First-principles data

GGA-PBEsol predicts that Be12V in I4/mmm has a cell volume per atom of 8.2 Å³/atom.